{"compound": "SeTe3Zn4", "space_group": "R3m", "method": "HSE06 hybrid DFT", "remark": "without LO-TO splitting", "highest zone-center phonon [cm-1]": 219}
{"compound": "Ba6SSe4Te", "space_group": "C2/m", "method": "r2SCAN meta-GGA", "remark": "without LO-TO splitting", "highest zone-center phonon [cm-1]": 183}